Simulation summary

- SrSmAl3O7 (space group Cmm2, no. 35): r2SCAN ΔE_f -3.43 eV per atom
- MgZrAg (space group P4/nmm, no. 129): r2SCAN ΔE_f -0.14 eV per atom
- Ba4Bi2O (space group I4mm, no. 107): r2SCAN ΔE_f -1.71 eV per atom
- Nd5Se7 (space group C2/m, no. 12): r2SCAN ΔE_f -2.19 eV per atom
- HoScO3 (space group Pnma): r2SCAN ΔE_f -3.89 eV per atom
- Nb2SbS10 (space group P2_12_12, no. 18): r2SCAN+D4 ΔE_f -0.58 eV per atom
- Fe6Ga (space group R-3m, no. 166): r2SCAN ΔE_f -0.07 eV per atom
- YCr(BO3)2 (space group R-3, no. 148): HSE06 ΔE_f -2.85 eV per atom
- Ag3ZnIn (space group P2_13, no. 198): r2SCAN ΔE_f 0.00 eV per atom
- C40 VSi2 (space group P6422): r2SCAN ΔE_f -0.47 eV per atom; vs experiment: formation enthalpy -0.4339 eV/atom (hexagonal)
- Sc3GeTe2 (space group Fddd, no. 70): r2SCAN ΔE_f -1.26 eV per atom
- Ca4P2O (space group I4/mmm, no. 139): HSE06+D3 ΔE_f -1.90 eV per atom
- KSnP (space group P6_3mc, no. 186): r2SCAN+rVV10 ΔE_f -0.47 eV per atom
- BaCu2Te2 (space group Pnma): r2SCAN ΔE_f -0.86 eV per atom
- BaZrTeO6 (space group P-31c): HSE06 ΔE_f -2.40 eV per atom
- MgO (space group F-43m): r2SCAN ΔE_f -2.85 eV per atom; vs experiment: MgO (periclase, Fm-3m): formation enthalpy -601.2 kJ/mol (298 K)
- K2Sr2Si2O7 (space group P-31m, no. 162): r2SCAN ΔE_f -2.89 eV per atom
- SrZnCo(PO4)2 (space group P-1, no. 2): r2SCAN+U ΔE_f -2.51 eV per atom
- CoNiSi (space group Pnma, no. 62): r2SCAN ΔE_f -0.41 eV per atom
- CuInSeS (space group I2_12_12_1, no. 24): r2SCANh ΔE_f -0.65 eV per atom
- Lu2Ni12As7 (space group P-6, no. 174): r2SCAN ΔE_f -0.53 eV per atom
- thortveitite-type Zn2P2O7: r2SCAN ΔE_f -2.18 eV per atom; vs experiment: Zn2P2O7 (C2/c): formation enthalpy -600 kcal/mol (single crystal, 298.15 K)
- Na2Zn3Al (space group R-3m, no. 166): r2SCAN ΔE_f -0.03 eV per atom
- CaIr2Si2 (space group I4/mmm): r2SCAN ΔE_f -1.02 eV per atom
- Bi2CdO4 (space group I4_1/amd, no. 141): HSE06 ΔE_f -1.11 eV per atom
- YMoN3 (space group C2/c, no. 15): HSE06 ΔE_f -0.94 eV per atom
- Ba2Al2O5 (space group Pbca, no. 61): HSE06 ΔE_f -3.00 eV per atom
- V6AlSn (space group Pm-3): r2SCAN ΔE_f -0.15 eV per atom
- Pt5InP (space group P4/mmm, no. 123): r2SCAN ΔE_f -0.51 eV per atom
- Ag2CdSiSe4 (space group I-4, no. 82): r2SCAN+rVV10 ΔE_f -0.42 eV per atom
- ordered Hg0.2Cd0.8S (space group I-4, no. 82): r2SCAN ΔE_f -0.69 eV per atom
- NaMg2Al6VSi6O19(BO3)3(OH)3 (space group Cm, no. 8): r2SCAN ΔE_f -2.88 eV per atom